Li$_{2}$Zr$_{2}$N$_{3}$ (R-3m) by r²SCAN+rVV10 -> density 5.34 g/cm³, energy above competing phases 16 meV/atom, cohesive energy 5.76 eV/atom, states at Fermi level 0.17 per eV per atom
Cs$_{2}$P$_{4}$O$_{11}$ (Fmm2) by HSEsol -> volume 23 Å³/atom
BiCuTe$_{2}$ (R3m) by DFT-PBEsol -> magnetic moment 0.0 μB/atom
RbMgAlP2 (P2/m) by DFT-HSE06 -> calculated least direct gap 2.08 eV, density 2.69 g/cm³, energy above competing phases -24 meV/atom